Computed values

the reaction MoO2Cl2* → MoO2Cl* + Cl* on Mo(110) precovered with 10.7 H per nm², 1.12 nm² cell / RPBE//rev-vdW-DF2 (remark: the layer rearranges into a higher form than its reference, and a lower one may exist; it may split as it lands) / forward activation barrier from the adsorbed reactant: 0.22 eV